Simulation summary

Crystal  System  Method  Remark  ²⁷Al isotropic hyperfine coupling constant [MHz]  ²⁷Al dipolar hyperfine coupling b (A∥ = a_iso + 2b) [MHz]
θ-Al2O3  nearest-neighbor N(O)–H(i) pair, charge -1, spin 1/2, on the O site with 3 Al at a mean 1.83 Å, about Cs symmetry, nucleus: Al with 4 O at 1.78 to 1.84 Å, 2.18 Å from the atom with the most spin, mean of 2 alike  DD-PBE0 on HSE06 geometries  this charge is never the stable one; the isotropic part lacks core polarization  247  19.8
wurtzite AlN  Li(Al) center, charge -1, spin 1/2, about C3v symmetry, nucleus: Al with 4 N at 1.89 to 1.91 Å, 2.83 Å from the atom with the most spin  DFT-HSE06  the isotropic part lacks core polarization  5.40  0.38